Calculated properties

1. Ge4SeS3 (space group Cm, monoclinic): vdW-DF (remark: doubtful: it includes the strain energy of another functional's geometry) energy of mixing from GeS and GeSe in the P3m1 structure 3.675 meV/atom